Calculated properties

Compound, Symmetry, Case, Theory, Remark, Result
Mo₂Cr₃Fe intermetallic, #166, -, r2SCAN, -, D(E) averaged from about 0.4 eV below to about 0.4 eV above E_F 1.261 states/eV per atom
titanium iron cobalt antimonide (Ti₂FeCoSb₂), #122, "(110) facet, 4.1-Å-thick slab", GAM, doubtful: it includes the strain energy of another functional's geometry, surface energy γ 1.38 J m-2
ordered Ag₄Al₀.₅Ga₂.₅, #6, -, PET-MAD-S 1.6 (machine-learned potential), -, polycrystalline transverse sound velocity 1.481 km/s; Debye characteristic temperature from elastic data 193.6 K
ZnCu₂SiSe₃Te, #8, "neutral Zn_Si center, cell size N_atoms = 32", r2SCAN, -, calculated widest DOS gap near the Fermi level E_F 0.627 eV; calculated highest occupied to lowest unoccupied eigenvalue gap 0.000 eV
BaNiO3, P63mc, "(11-20) surface, 11.2 Å film", HSE12, -, E_vac − E_VBM 6.72 eV
Ta4Nb4AsP7, Cm, "Zr substituting for Ta (site 2 of 4), 1 in 8", HSE06, -, substitutional energy -0.36 eV
LuScTa2O8, P2, -, r2SCAN, -, average bond length from Sc to its 6 closest atoms 2.143 Å; average bond length from Lu to its 6 closest atoms 2.217 Å
magnesium yttrium scandium selenide (MgY₃Sc₃Se₈), #166, "neutral Hᵢ center, cell size N_atoms = 30", HSEsol, -, D(E) averaged from about 0.4 eV below to about 0.4 eV above E_F 0.246 states/eV per atom
In2Al3P2As3, Cm, "neutral P vacancy (next to 2 Al and 2 In), 30-atom cell", r2SCAN, -, calculated highest occupied to lowest unoccupied eigenvalue gap 0.000 eV
strontium lutetium tungsten oxide (Sr₂LuWO₆), #12, "neutral Oᵢ center, cell size N_atoms = 30", r2SCAN, -, D(E) averaged from about 0.4 eV below to about 0.4 eV above E_F 0.205 states/eV per atom
PdRb₂F₂Cl₂, #25, "neutral Clᵢ center, 28-site supercell, all Δμ = 0 relative to the elemental phases", LDA, doubtful: it includes the strain energy of another functional's geometry, E_form 0.01 eV
thallium chromium vanadium iodide (TlCrVI₆), #149, "(112̄0) facet, 14.2-Å-thick slab", PBEsol, -, surface energy γ 0.22 J m-2
TlO3Cl, R3m, "(11-20) surface, 6.0 Å film", PBEsol, -, calculated direct band gap 4.597 eV
lanthanum silver oxide (La₄Ag₂O), #139, "(001) facet, 15.1-Å-thick slab", PBEsol, -, D(E) averaged from about 0.2 eV below to about 0.2 eV above E_F 0.953 states/eV per atom
La4Hf3, I4/mmm, -, PBEsol, -, D(E) averaged from about 0.4 eV below to about 0.4 eV above E_F 1.355 states/eV per atom
lanthanum nickel copper oxide (La₂NiCuO₆), -, "(112̄0) surface slab, approx. thickness 11 Å, S instead of the outermost O", r2SCAN, -, work function Φ 6.81 eV
lithium fluorosulfate, #12, "2D slab, layer count 1", r2SCAN+rVV10, -, ΔH_f -1.94 eV per atom
lanthanum metaborate, #15, "Se_O center (site 1 of 3), substitution level 1/36", LDA, doubtful: it includes the strain energy of another functional's geometry, substitutional energy 6.49 eV
calcium tantalum oxide (CaTa₄O₁₁), #182, "Hf_Ta center (site 2 of 2), substitution level 1/8", HSE06, -, cell parameter a 6.290 Å; c lattice constant 12.27 Å; average distance from the dopant site to its 6 nearest neighbors 2.073 Å; volume change per atom 2.117 %
TiRh6Al5, Cmmm, "(010) surface, 6.3 Å film", PBEsol+DMFT, -, largest screened d-shell local moment in the paramagnetic phase 0.096 μ_B; largest unscreened (instantaneous) d-shell local moment 1.501 μ_B; quasiparticle mass renormalisation 1.084
Pd2GeSi, P4mm, "(110) surface, 19.3 Å film", r2SCAN, -, calculated band-gap energy 0.00 eV
palladium telluride (Pd₃Te₂), #63, "(100) facet, 7.8-Å-thick slab", r2SCAN+SOC, doubtful: it includes the strain energy of another functional's geometry, surface energy γ 0.57 J m-2
cerium monoantimonide, #225, "Pb_Sb center, substitution level 1/16", PET-OMat-S (machine-learned potential), -, substitutional energy 1.47 eV
calcium ruthenium iron phosphide (CaRuFeP₂), #119, "neutral Feᵢ center, cell size N_atoms = 25", r2SCAN, -, D(E) averaged from about 0.4 eV below to about 0.4 eV above E_F 0.390 states/eV per atom; spin polarization near E_F -4.21 %; total magnetization of the cell 1.588 μ_B; highest spin moment of any atom 1.471 μ_B
Rb2KAu3Bi2, R-3m, "neutral Au vacancy, 32-atom cell, from the pure elements", MACE-MPA-0+D3(BJ) (machine-learned potential), -, E_form 0.52 eV
Ba₆SrCa₅Mg₄ intermetallic, #12, -, PBEsol, -, ΔH_f -0.02 eV per atom
palladium gold tin antimonide (PdAu₂Sn₂Sb₂), #12, -, PBEsol, -, V/N 22.8 Å3/atom
cubic magnesium dioxide, -, "Sb_Mg center, substitution level 1/16", r2SCAN, doubtful, substitutional energy 7.60 eV
Ti₃Ru intermetallic, #63, "(010) facet, 8.8-Å-thick slab", HSE12s, -, work function Φ 4.24 eV
scandium titanium manganese silicide (Sc₂TiMnSi₂), #115, "neutral Hᵢ center, 24-site supercell, all Δμ = 0 relative to the elemental phases", MACE-MPA-0 (machine-learned potential), -, E_form -0.74 eV
TlLi₂AsI₆, -, "(112̄0) surface slab, approximately 11 Å thick, indexed in the ordered unit cell, with Br on the outermost I sites", TM, doubtful: a label or description may not fit the structure that was computed, calculated band-gap energy 1.80 eV
MgScIrNi intermetallic, #216, -, HSE06, doubtful: it includes the strain energy of another functional's geometry, ΔH_f -0.64 eV per atom